Simulation summary

F-loss channel forming ClO3⁻ in DEA to gaseous ClO3F by CCSD(T)//ωB97X-D3(BJ) (remark: not checked against measurements) -> thermodynamic energy threshold E_thr at 0 K -1.41 eV
free pair of neutral chromium and krypton atoms, lowest electronic state found, relative to the separated-atom limit by scalar-relativistic r2SCAN (remark: not checked against measurements) -> pair potential V(r) at r = 2 Å 2.643 eV, pair potential V(r) at r = 2.2 Å 1.235 eV, pair potential V(r) at r = 2.4 Å 0.591 eV, pair potential V(r) at r = 2.6 Å 0.290 eV, pair potential V(r) at r = 2.8 Å 0.143 eV, pair potential V(r) at r = 3 Å 0.067 eV
IGZO (InGaZnO4) (space group P2/m, No. 10), complex formed by a vacancy on the O sublattice and N replacing O, Ga and Zn ordered in rows, charge 0, spin 1/2, on the O site with 2 Ga and 2 Zn at a mean 1.99 Å and the O site with 2 Ga and 2 Zn at a mean 2.03 Å, about C1 symmetry, nucleus: Ga with 4 O at 1.90 to 2.07 Å, with the most spin by r2SCAN on HSE06 geometries (remark: this charge is never the stable one; the isotropic part lacks core polarization; in a test radical the isotropic part was over 25% off the all-electron value) -> Fermi contact term for ⁶⁹Ga 1511 MHz, Ga-69 dipolar hyperfine constant A_dip (A∥ = A_iso + 2A_dip) 46.8 MHz
HF/a-HfO2 (coverage 10.0 nm⁻², clean starting surface), removal of one surface atom as H2O(g), simulation cell with a 1.20 nm² cross-section parallel to the surface by rev-vdW-DF2//r2SCAN+rVV10 (remark: not checked against measurements; a rebuilt layer, which a real surface needn't reach; an upper bound; one patch of a glass that a learned potential made) -> removal energy at the easiest site found, with any ligands taken from the surface 1.15 eV
H interstitial in 2:1:2 (In:Ga:Zn) amorphous In-Ga-Zn oxide, O of the OH group coordinated to 1 In + 2 Zn, avg. of 3 sites, εF at CBM, vs. 1/2 H2 by DFT-HSE06 (remark: a learned potential made the glass; not checked against measurements) -> formation energy in charge state +1 -0.94 eV
interstitial H in amorphous In-Zn oxide (In:Zn = 1:1), mean over sites by HISS (remark: a learned potential made the glass; not checked against measurements; some of its traps are shallow in r2SCAN, and may ionise in a larger cell) -> E(OH beside 2 trapped e⁻) − E(hydride) at charge -1 -0.35 eV
amorphous AlOF, ligand transfer F* + BCl3 → Cl* + BFCl2, which hands Cl to a top Al atom (originally bonded to 4 F and 2 O), simulation cell with a 1.39 nm² cross-section parallel to the surface by HSE06-D3(BJ)//r2SCAN+rVV10 (remark: not checked against measurements; one site of one small amorphous model; the starting site has a lower form) -> E_ads before reaction (negative = bound) -0.62 eV, reaction energy at infinite separation of both reactants and products -0.35 eV, ΔE from separated reactants to adsorbed products, prior to desorption -0.95 eV, product desorption energy 0.60 eV
clean (100) surface of TiN, reaction MoCl5 → MoCl4* + Cl* at a full inhibitor layer of ethanol (bound by EtOH → C2H5O* + ½ H2; 6.7 per nm²), less one molecule per cell,, cell footprint 1.78 nm² by rev-vdW-DF2//r2SCAN+rVV10 (remark: not checked against measurements; a product has no bond to the surface, and might desorb; its electronic state is in doubt) -> reaction energy from the separated reactants to the adsorbed products -1.69 eV
CuAu-ordered Ga0.5Al0.5As (space group P-4m2, No. 115), Na interstitial, ordered phase of the alloy by HSE06 + a hydrogenic model with r2SCAN's band mass (remark: a lower state may be missing; this method missed its lab check) -> transition level ε(+/0) measured from the VBM 1.83 eV, transition level ε(+/0) measured down from the CBM 0.02 eV
amorphous In-Ga-Zn oxide (In:Ga:Zn = 4:1:1), In atom (bonded to 5 O and 1 H; to 6 O without the defect; 2.19 Å from the defect) at an O vacancy holding two H (charge +2; as one H on metal and a hydroxyl; the missing O was bonded to 3 In and 1 Ga; nearest metals In at 2.2 Å, In at 2.2 Å, In at 2.3 Å, Ga at 2.4 Å and In at 3.1 Å) by HSE06 on r2SCAN geometries (remark: such values missed their lab check, which had only other elements; a learned potential made the glass; the sign means little, as η is near 1) -> ¹¹⁵In NMR quadrupolar coupling parameter C_Q -141 MHz
LiF (bulk) (space group Fm-3m), etch reaction LiF(s) + CH3CN(g) → LiF(CH3CN)(g) by ωB97M-V//r2SCAN+rVV10 (remark: only r2SCAN+rVV10 has a lab check's verdict) -> ΔE_rxn per atom removed (overall reaction) 2.10 eV
amorphous In-Zn oxide (In:Zn = 1:3), In atom (with a share of the trapped electrons; neighbours O at 2.12, 2.15 and 2.16 Å; nearest metal Zn at 3.12 Å; 3.01 Å from the defect) at interstitial H (charge -1; as a hydroxyl; nearest metals Zn at 2.6 Å, In at 2.7 Å, In at 2.8 Å, Zn at 2.9 Å and Zn at 2.9 Å) by DFT-r2SCAN (remark: a learned potential made the glass; it may ionize in a larger cell; metals trap two of the electrons, and in HSE06 such forms are almost never as stable as charge +1) -> change in atomic-sphere s occupancy Δns (same atom, with the defect minus without) 0.19
Gd-doped tetragonal (P42/nmc) Hf0.25Zr0.75O2 with Gd on 12.5% of cation sites and compensating vacancies on 3.12% of O sites, no applied stress, one SQS realization with cell contents Zr21Hf7Gd4O62 by DFT (LDA) (remark: not checked against measurements; the atoms moved further after the cell was relaxed, which leaves some stress) -> orientationally averaged ε∞ 5.34
reaction Ti(N(CH3)2)Cl* → TiCl* + N(CH3)2* on Al-terminated Al3Ti(110) by RPBE//rev-vdW-DF2 (remark: the program warned about an electronic state) -> reaction barrier measured from the adsorbed reactant 1.03 eV
β-silicon nitride, complex formed by Hf replacing Si and C replacing Si, charge -3, C1 symmetry, local vibrational mode: the 2nd highest of 2 found about its light atoms by HSE06 at r2SCAN's lattice (remark: the defect has a further local mode, which wasn't calculated; may lie within the host's longitudinal optical band) -> harmonic frequency 1181 cm-1
plasma-free (thermal) ALD of Mo on Mo(110) (dosing order: CpMo(NO)(CO)2, O2, CH3OH), doses: 10 Pa for 2 s then 100 Pa for 10 s then 100 Pa for 10 s, with 5 s purges by a mean-field microkinetic model on RPBE//rev-vdW-DF2 (worse than guessing on published processes) (remark: this model missed its lab check; the model has no sink for the precursor's carbon, so any that stays limits growth; saturation is unsure, as dense layers rebuild the surface; no growth of Mo, with solid Mo4O11 favoured; that may be false, as this functional puts deposition too far uphill) -> net GPC (Mo, 100 °C) 0.00 atoms/nm², net GPC (Mo, 200 °C) 0.00 atoms/nm²
the gas-phase reaction Al(Me-amd)I2 → Al(Me-amd)I + I, Me-amd: N,N'-dimethylacetamidinate by r2SCAN-D4//PBE0-D3(BJ) (remark: not checked against measurements) -> ΔHr(T = 298 K) 347.7 kJ mol⁻¹
methylated amorphous SiO2 with 2.8 × 10¹⁴ Si-CH3/cm² and 1.4 × 10¹⁴ OH/cm² (SiOCH model), butylphosphonic acid adsorbed, cell footprint 1.45 nm² by optB88-vdW//r2SCAN+rVV10 (remark: not checked against measurements; one patch of a glass that a learned potential made; the slab may have a lower form) -> E_ads of the molecule (negative = bound) -1.42 eV
α-Ga2O3 (space group R-3c), interstitial Fe, charge +2, 4 unpaired electrons, no free-carrier scattering, 1e20 defects/cm³, averaged over directions by HSE06 (partly with r2SCAN force constants) + T-matrix and Boltzmann transport (remark: the same calculation in r2SCAN missed its lab check on dopants that give free carriers; the defect's scattering is probably a little low; leaves out scattering by the defect's spin or reorientation) -> lattice contribution to the thermal conductivity at 200 K 17.0 W/m·K, lattice contribution to the thermal conductivity at 400 K 8.82 W/m·K, lattice contribution to the thermal conductivity at 600 K 6.15 W/m·K
amorphous TiO2 with 4.1 OH per nm², reaction O-[C4H12NSi]* + Hf(NMe2)4 → O-Hf(NMe2)3* + [C4H12NSi]NMe2* (Hf(NMe2)4 = tetrakis(dimethylamido)hafnium) at a full inhibitor layer of bis(dimethylamino)dimethylsilane (bound by SiMe2(NMe2)2 + H* → SiC4H12N* + C2H7N; 2.0 per nm²), less one molecule per cell,, 1.46 nm² cell, gas at 10 Pa by transition-state theory on r2SCAN+rVV10 (remark: not checked against measurements; from a constrained structure, not a true saddle; one patch of a glass that a learned potential made; the true top may be higher; with estimated vibrations) -> log10(A / s⁻¹) for the reaction from the adsorbed state at 250 °C 13.1, log10(k/s⁻¹) from the adsorbed state at 250 °C -5.1
tetragonal (P42/nmc) HfO2 with Co on 9.38% of the cation sites and compensating vacancies on 4.69% of the O sites, stress-free, one quasi-random Hf29Co3O61 cell by DFT-PBEsol (remark: the same calculation in r2SCAN+rVV10 missed its lab check; the tetragonal cell is distorted, and is tetragonal only on average) -> total energy difference with respect to the polar Pca2_1 polymorph -30.2 meV per formula unit
gas-phase dissociation W(tBu)Cl5 → W(tBu)Cl4 + Cl by r2SCAN-D4//ωB97X-D3(BJ) (remark: not checked against measurements) -> BDE at 0 K 2.12 eV
gas-phase dissociation ZnCl(Me-amd)⁺ → Zn(Me-amd) + Cl⁺, Me-amd: N,N'-dimethylacetamidinato by ωB97M-V//ωB97X-D3(BJ) (remark: not checked against measurements) -> dissociation energy at 0 K 9.86 eV
Si(100)-(2×1) with the dangling bond of every dimer atom saturated by one Cl, C atom (in C11H13Hf; bonded to H, 2 C and Hf; one of 10 alike) of reacted HfCp2Me2 (split into C11H13ClHf (with Cl from the slab, with no bond to the surface) and CH3 (on Si)), adsorbed at an areal density of 0.85/nm² by r2SCAN+rVV10 (remark: other products may be lower) -> length of the C–H bond 1.08 angstrom, smallest bonded C–C distance 1.41 angstrom, largest bonded C–C distance 1.42 angstrom, length of the C–Hf bond 2.51 angstrom, z − z(top heavy atom of the adsorbate-free surface) 5.3 angstrom